The (11-21) face of ordered Cs0.5K0.5ZnAs (P-3m1, #164) was studied in r²SCAN+rVV10, where its surface energy γ equals 0.6 J/m2. Within r²SCAN, the (100) surface of Zr8N7 (P4/mmm) is found to have a surface energy γ of 1.6 J/m2.